With r2SCAN meta-GGA, we obtain for Pt_Si in β-SiC (net charge +2 e) a shortest Pt–C distance around Pt (×4) of 2.01 Å and a harmonic platinum–carbon stretch constant for the 4 closest carbon atoms of 9.0 eV/Å².